Computed values

V2WO6 in P42/mnm by DFT-r2SCAN => formation energy -2.54 eV per atom